NbW3S4Se4 in P-6m2, neutral Se vacancy (site 1 of 2), 36-atom cell, from the pure elements | SevenNet-l3i5 (machine-learned potential) (remark: doubtful: it includes the strain energy of another functional's geometry) | defect formation energy 2.25 eV
MnRh6Pt in Pmmm, neutral Pt-on-Rh antisite (site 2 of 3), 32-atom cell, from the pure elements | PET-OMat-S (machine-learned potential) | defect formation energy -0.18 eV
rhombohedral Au₆Zn₈Sn in R3̄, #148, neutral N in an interstitial position (Nᵢ), 30-atom host supercell, chemical potentials taken from the elemental phases | PET-OMAD-S (machine-learned potential) | defect formation energy 1.36 eV
rhombohedral Cd₆HgS₅Se₂ in R3m, #160, neutral S monovacancy (V_S) (site 5 of 5), 42-atom host supercell, chemical potentials taken from the elemental phases | HSE06 | defect formation energy 3.06 eV
tetragonal Ni₆Zn₂C in P4/mmm, #123, neutral O in an interstitial position (Oᵢ), 36-atom host supercell, chemical potentials taken from the elemental phases | PBEsol | defect formation energy 0.57 eV
Ge2SiC in Pm, neutral C interstitial, 24-atom cell, from the pure elements | HSE06 (remark: doubtful: it includes the strain energy of another functional's geometry) | defect formation energy 2.69 eV
hexagonal La₃VAlS₇ in P6₃, #173, neutral La monovacancy (v_La), 24-atom host supercell, chemical potentials taken from the elemental phases | HSE06 (remark: not the ground state; doubtful: it includes the strain energy of another functional's geometry) | defect formation energy 8.00 eV
tetragonal CaPtAuAl₂ in P4/nmm, #129, neutral N in an interstitial position (Nᵢ), 30-atom host supercell, chemical potentials taken from the elemental phases | r2SCAN | defect formation energy -0.01 eV
monoclinic ordered In₀.₅Al₀.₅Sb in Pm, #6, neutral Al monovacancy (V_Al) (site 1 of 3), 48-atom host supercell, chemical potentials taken from the elemental phases | PET-MAD-S 1.6 (machine-learned potential) | defect formation energy 2.52 eV
hexagonal Zr₃Ti₃GaSb₂ in P6̄2m, #189, neutral Ti-on-Sb antisite defect (Ti_Sb), 27-atom host supercell, chemical potentials taken from the elemental phases | PET-OMat-S (machine-learned potential) | defect formation energy 3.20 eV
La14InSn in P4/mmm, neutral In interstitial, 32-atom cell, from the pure elements | r2SCAN+SOC (remark: doubtful: it includes the strain energy of another functional's geometry) | defect formation energy -0.28 eV
orthorhombic Ti₂VMo₅N₄ in Pmm2, #25, neutral Ti monovacancy (v_Ti) (site 2 of 2), 24-atom host supercell, chemical potentials taken from the elemental phases | r2SCAN | defect formation energy 3.53 eV
W7MoN8 in P2, neutral Mo-on-W antisite (site 3 of 4), 32-atom cell, from the pure elements | HSE06 (remark: doubtful: it includes the strain energy of another functional's geometry) | defect formation energy -0.55 eV
trigonal VMo₂CrN₄ in P3m1, #156, neutral vanadium-on-Mo antisite defect (site 1 of 2), 32-atom host supercell, chemical potentials taken from the elemental phases | r2SCAN (remark: doubtful) | defect formation energy -2.62 eV
cubic Nb₃Ni in Pm3̄n, #223, neutral Ni monovacancy (V_Ni), Ni-rich limit, 32-atom supercell | BEEF-vdW (remark: doubtful: it includes the strain energy of another functional's geometry) | defect formation energy 3.29 eV
tetragonal AgVF₆ in P4₂/mcm, #132, neutral vanadium monovacancy (v_V), 32-atom host supercell, chemical potentials taken from the elemental phases | PBEsol | defect formation energy 15.62 eV
Pt2NiAl3 in R3m, neutral Pt vacancy (next to 5 Al and 3 Ni), 24-atom cell, from the pure elements | AM05 (remark: doubtful: it includes the strain energy of another functional's geometry) | defect formation energy 2.67 eV
tetragonal La₂Ni₄GeSi₃ in P4̄m2, #115, neutral Ge-on-Si antisite defect (Ge_Si) (4-fold site), 30-atom host supercell, chemical potentials taken from the elemental phases | PBEsol | defect formation energy 0.21 eV
Ge8Si5C3 in Cm, neutral Si vacancy (site 5 of 5), 48-atom cell, from the pure elements | r2SCAN | defect formation energy 2.41 eV
trigonal In₅GaP₂As₄ in P3m1, #156, neutral As-on-P antisite defect (As_P) (next to 3 Ga and 1 In), 48-atom host supercell, chemical potentials taken from the elemental phases | PBEsol | defect formation energy -0.11 eV
rhombohedral MgZnGa₄O₈ in R3m, #160, neutral O monovacancy (V_O) (next to 4 Ga), 28-atom host supercell, chemical potentials taken from the elemental phases | r2SCAN | defect formation energy 5.48 eV
rhombohedral MgPd₃In₃ in R3̄m, #166, neutral Pd monovacancy (V_Pd), 28-atom host supercell, chemical potentials taken from the elemental phases | r2SCAN | defect formation energy 1.11 eV
rhombohedral ordered Sn₀.₁₈₇₅Ge₀.₄₃₇₅Si₀.₃₇₅ in R3m, #160, neutral Si monovacancy (V_Si) (site 1 of 6), 48-atom host supercell, chemical potentials taken from the elemental phases | vdW-DF2 (remark: doubtful: it includes the strain energy of another functional's geometry) | defect formation energy 1.51 eV
WMo3S4Te4 in Cm, neutral Te vacancy (site 1 of 4), 24-atom cell, from the pure elements | HSE06 (remark: doubtful: it includes the strain energy of another functional's geometry) | defect formation energy 2.39 eV
Ga3BP4 in Amm2, neutral P interstitial, 32-atom cell, from the pure elements | SOGGA (remark: doubtful: it includes the strain energy of another functional's geometry) | defect formation energy 0.61 eV
Ti2IrGe2 in P4/mnc, neutral Ir vacancy, 40-atom cell, from the pure elements | r2SCAN+SOC | defect formation energy 2.03 eV
monoclinic Mg₂HgZn₃S₆ in Cm, #8, neutral S monovacancy (V_S) (next to 1 Hg, 2 Mg and 1 Zn), 36-atom host supercell, chemical potentials taken from the elemental phases | PET-OMat-S (machine-learned potential) | defect formation energy 2.11 eV
tetragonal Sc₄ZrCu in P4/mmm, #123, neutral N in an interstitial position (Nᵢ), 24-atom host supercell, chemical potentials taken from the elemental phases | PBEsol | defect formation energy -3.98 eV
rhombohedral B₅SbAs₄ in R3m, #160, neutral B monovacancy (V_B) (site 3 of 5), 30-atom host supercell, chemical potentials taken from the elemental phases | PBEsol | defect formation energy 2.24 eV
monoclinic Sc₄BiAsSe₂ in P2/m, #10, neutral Se monovacancy (V_Se) (site 2 of 2), 32-atom host supercell, chemical potentials taken from the elemental phases | HSE06 (remark: doubtful: it includes the strain energy of another functional's geometry) | defect formation energy 4.22 eV
Al4P3As in Amm2, neutral P vacancy (site 3 of 4), 32-atom cell, from the pure elements | HSE06 (remark: doubtful: it includes the strain energy of another functional's geometry) | defect formation energy 4.66 eV
monoclinic HfTa₄Nb₂C₇ in C2/m, #12, neutral C monovacancy (V_C) (next to 2 Hf, 1 Nb and 3 Ta), 28-atom host supercell, chemical potentials taken from the elemental phases | HSE06 (remark: doubtful: it includes the strain energy of another functional's geometry) | defect formation energy 0.84 eV